First-principles data

Crystal; Space group; Functional; Remark; Result
La2CaTiO6; #148; HSE06+BSE; doubtful; "binding energy of the lowest direct exciton 0.983 eV; energy of the lowest bright exciton 4.186 eV; refractive index at 589 nm with excitons 2.174"
BaScNi2Si2; #99; DFT-r2SCAN; -; bulk modulus 48 GPa